Simulation summary

Si(111), with one F on each top Si atom, Cl atom (in Cl3Zr; bonded to Zr; one of 3 alike) of reacted ZrCl4 (split into Cl3FZr (with F from the slab, on F) and Cl (on Si)), coverage 0.87 per nm² by PBEsol ΔSCF on r2SCAN+rVV10 geometries (remark: its lab check passed, but had no case like this; an idealized termination; other products may be lower) => Cl 2p3/2 BE (vs. E_vac of the adsorbate-free surface, one-point calibration to experiment) 205.02 eV
bare monoclinic-phase ZrO2 (-111) substrate, Cl atom (bonded to Cl, and to Zr of the surface) of intact adsorbed Cl2, surface coverage 0.75 nm⁻² by HSE06 ΔSCF on r2SCAN+rVV10 geometries (remark: its lab check passed, but had no case like this; at best metastable, as a reacted form is lower; less sure, as electrons probably drifted into a level that the hole pulls down) => Cl 2p3/2 BE (vs. E_vac of the adsorbate-free surface, one-point calibration to experiment) 206.47 eV
clean (0001) surface of β-Si3N4, Cl atom (bonded to Ta, and to Si of the surface; Cl-Ta 2.45 Å, Cl-surface Si 2.24 Å; one of 2 alike) of intact adsorbed TaCl5, surface coverage 0.67 nm⁻² by PBEsol ΔSCF on r2SCAN+rVV10 geometries (remark: its lab check passed, but had no case like this; the surface is metastable, as it has a lower form; partly dissociated, with a bond stretched by over 18%) => Cl 2p3/2 BE (vs. E_vac of the adsorbate-free surface, one-point calibration to experiment) 205.96 eV
H-terminated Si0.5Ge0.5(100)-(2×1) (one H per dimer atom), Cl atom (in Cl3Zr; bonded to Zr; one of 3 alike) of the adsorbed product of the step Si-H* + ZrCl4 → Si-ZrCl3* + HCl, surface coverage 0.82 nm⁻² by HSE06 ΔSCF on r2SCAN+rVV10 geometries (remark: its lab check passed, but had no case like this; one random arrangement of the alloy; the product may have lower forms) => Cl 2p3/2 BE (vs. E_vac of the adsorbate-free surface, one-point calibration to experiment) 204.01 eV
clean (110) surface of tungsten, Cl atom (in BCl2; bonded to B, and to 2 W of the surface) of the adsorbed product of the step BCl3 → BCl2* + Cl*, surface coverage 0.88 nm⁻² by PBEsol ΔSCF on r2SCAN+rVV10 geometries (remark: its lab check passed, but had no case like this; the product may have lower forms) => E_B(Cl 2p3/2) (E_F = 0, calibrated to one experimental line) 200.00 eV
bare, unpassivated (001) surface of the C54 polymorph of TiSi2, Cl atom (bonded to Ti of the surface) of reacted SiH3Cl (split into SiH3 (on Si and Ti) and Cl (on Ti)), surface coverage 0.64 nm⁻² by r2SCAN ΔSCF on r2SCAN+rVV10 geometries (remark: its lab check passed, but had no case like this; the thin slab distorts; the surface is metastable, as it has a lower form; other products may be lower) => E_B(Cl 2p3/2) (E_F = 0, calibrated to one experimental line) 198.01 eV
bare anatase TiO2(101), Cl atom (bonded to Ti of the surface) of reacted SiH2Cl2 (split into ClH2Si (on O and Ti) and Cl (on Ti)), coverage 0.86 per nm² by PBEsol ΔSCF on r2SCAN+rVV10 geometries (remark: its lab check passed, but had no case like this; other products may be lower) => Cl 2p3/2 BE (vs. E_vac of the adsorbate-free surface, one-point calibration to experiment) 203.34 eV
bare Co(0001), Cl atom (bonded to 3 Co of the surface; one of 3 alike) of reacted PCl3 (split into P (on Co) and 3 × Cl (on Co)), coverage 1.19 per nm² by r2SCAN ΔSCF on r2SCAN+rVV10 geometries (remark: its lab check passed, but had no case like this; other products may be lower) => E_B(Cl 2p3/2) (E_F = 0, calibrated to one experimental line) 198.58 eV
clean (111) surface of platinum, Cl atom (in Cl4W; bonded to W, and to Pt of the surface) of the adsorbed product of the step WCl5 → WCl4* + Cl*, surface coverage 0.94 nm⁻² by r2SCAN ΔSCF on r2SCAN+rVV10 geometries (remark: its lab check passed, but had no case like this; the program warned about the relaxation's electronic state; the product may have lower forms) => E_B(Cl 2p3/2) (E_F = 0, calibrated to one experimental line) 197.77 eV
hydroxylated α-Al2O3(0001), with 5.1 terminal OH and 5.1 bridging OH per nm², Cl atom (no bond to the surface; accepting 3 H bonds from O) of reacted HCl (split into Cl (with no bond to the surface) and H (on O)), coverage 0.73 per nm² by HSE06 ΔSCF on r2SCAN+rVV10 geometries (remark: its lab check passed, but had no case like this; other products may be lower) => Cl 2p3/2 BE (vs. E_vac of the adsorbate-free surface, one-point calibration to experiment) 204.34 eV
fluorinated m-HfO2(-111) at a coverage of 18.3 F atoms nm⁻², Cl atom (bonded to Al, and to Hf of the surface) of intact adsorbed AlCl3, surface coverage 0.76 nm⁻² by PBEsol ΔSCF on r2SCAN+rVV10 geometries (remark: its lab check passed, but had no case like this; the surface is metastable, as it has a lower form; a bond of the surface opens) => Cl 2p3/2 BE (vs. E_vac of the adsorbate-free surface, one-point calibration to experiment) 206.51 eV
clean AlN(10-10) surface, Cl atom (in Cl3Si; bonded to Si; Cl-Si 2.07 Å; one of 2 alike) of the adsorbed product of the step Si2Cl6 → SiCl3* + SiCl3* (SiCl3 = trichlorosilyl), surface coverage 1.08 nm⁻² by r2SCAN ΔSCF on r2SCAN+rVV10 geometries (remark: its lab check passed, but had no case like this; the product may have lower forms) => Cl 2p3/2 BE (vs. E_vac of the adsorbate-free surface, one-point calibration to experiment) 204.27 eV
clean In0.5Ga0.5As(110) surface, Cl atom (bonded to In of the surface) of reacted HCl (split into Cl (on In) and H (on As)), surface coverage 0.69 nm⁻² by PBEsol ΔSCF on r2SCAN+rVV10 geometries (remark: its lab check passed, but had no case like this; the alloy is an ordered stand-in; other products may be lower) => Cl 2p3/2 BE (vs. E_vac of the adsorbate-free surface, one-point calibration to experiment) 202.39 eV
clean (110) surface of tantalum, Cl atom (bonded to 3 Ta of the surface; one of 3 alike) of reacted WCl5 (split into ClW (on Ta) and 4 × Cl (on Ta)), surface coverage 0.81 nm⁻² by r2SCAN ΔSCF on r2SCAN+rVV10 geometries (remark: its lab check passed, but had no case like this; other products may be lower) => E_B(Cl 2p3/2) (E_F = 0, calibrated to one experimental line) 199.58 eV
bare Mo(110), Cl atom (in Cl2Nb; bonded to Nb, and to Mo of the surface; one of 2 alike) of reacted NbCl5 (split into Cl2Nb (on Mo) and 3 × Cl (on Mo)), coverage 0.89 per nm² by r2SCAN ΔSCF on r2SCAN+rVV10 geometries (remark: its lab check passed, but had no case like this; other products may be lower) => E_B(Cl 2p3/2) (E_F = 0, calibrated to one experimental line) 199.01 eV
bare θ-TaN(0001), ending in Ta, Cl atom (in Cl2Mo; bonded to Mo, and to 3 Ta of the surface) of reacted MoCl5 (split into Cl2Mo (on Ta) and 3 × Cl (on Ta)), surface coverage 1.12 nm⁻² by r2SCAN ΔSCF on r2SCAN+rVV10 geometries (remark: its lab check passed, but had no case like this; the surface is metastable, as it has a lower form; other products may be lower) => E_B(Cl 2p3/2) (E_F = 0, calibrated to one experimental line) 200.67 eV
clean (111) surface of iridium, Cl atom (in Cl4Mo; bonded to Mo) of the adsorbed product of the step MoCl5 → MoCl4* + Cl*, surface coverage 0.98 nm⁻² by r2SCAN ΔSCF on r2SCAN+rVV10 geometries (remark: its lab check passed, but had no case like this; the product may have lower forms) => E_B(Cl 2p3/2) (E_F = 0, calibrated to one experimental line) 197.79 eV
bare CoSi2(111), ending in a Si-Co-Si trilayer, Cl atom (bonded to Mo, and to Si and Co of the surface; one of 2 alike) of intact adsorbed MoCl5, coverage 0.91 per nm² by PBEsol ΔSCF on r2SCAN+rVV10 geometries (remark: its lab check passed, but had no case like this; at best metastable, as a reacted form is lower) => E_B(Cl 2p3/2) (E_F = 0, calibrated to one experimental line) 198.87 eV
clean (0001) surface of ruthenium, Cl atom (bonded to P) of intact adsorbed PCl3, surface coverage 0.99 nm⁻² by PBEsol ΔSCF on r2SCAN+rVV10 geometries (remark: its lab check passed, but had no case like this; at best metastable, as a reacted form is lower) => E_B(Cl 2p3/2) (E_F = 0, calibrated to one experimental line) 199.04 eV
bare Rh(111), Cl atom (bonded to 3 Rh of the surface) of the adsorbed product of the step MoOCl4 → MoOCl3* + Cl*, coverage 1.01 per nm² by PBEsol ΔSCF on r2SCAN+rVV10 geometries (remark: its lab check passed, but had no case like this; the product may have lower forms) => E_B(Cl 2p3/2) (E_F = 0, calibrated to one experimental line) 198.64 eV
bare wurtzite ZnO(10-10), Cl atom (in ClMoO2; bonded to Mo, and to Zn of the surface) of reacted MoO2Cl2 (split into ClMoO2 (on O and Zn) and Cl (on Zn)), coverage 0.75 per nm² by PBEsol ΔSCF on r2SCAN+rVV10 geometries (remark: its lab check passed, but had no case like this; other products may be lower) => Cl 2p3/2 BE (vs. E_vac of the adsorbate-free surface, one-point calibration to experiment) 203.86 eV
hydroxylated (010) surface of β-Ga2O3 with OH densities of 5.8 nm⁻² (terminal) and 5.8 nm⁻² (bridging), Cl atom (bonded to Ga of the surface; accepting 3 H bonds from O) of reacted HCl (split into Cl (on Ga) and H (on O)), surface coverage 0.73 nm⁻² by PBEsol ΔSCF on r2SCAN+rVV10 geometries (remark: its lab check passed, but had no case like this; other products may be lower) => Cl 2p3/2 BE (vs. E_vac of the adsorbate-free surface, one-point calibration to experiment) 203.38 eV
bare GaN(10-10), Cl atom (in Cl4Si2; bonded to Si, and to Ga of the surface; one of 2 alike) of reacted Si2Cl6 (split into Cl4Si2 (on Ga and N) and 2 × Cl (on Ga)), coverage 1.01 per nm² by r2SCAN ΔSCF on r2SCAN+rVV10 geometries (remark: its lab check passed, but had no case like this; other products may be lower) => Cl 2p3/2 BE (vs. E_vac of the adsorbate-free surface, one-point calibration to experiment) 205.29 eV
C-type (bixbyite) In2O3(111) without adsorbates, Cl atom (in Cl2HSi; bonded to Si; Cl-Si 2.11 Å) of reacted SiHCl3 (split into Cl2HSi (on O) and Cl (on In)), surface coverage 0.56 nm⁻² by r2SCAN ΔSCF on r2SCAN+rVV10 geometries (remark: its lab check passed, but had no case like this; other products may be lower) => Cl 2p3/2 BE (vs. E_vac of the adsorbate-free surface, one-point calibration to experiment) 205.77 eV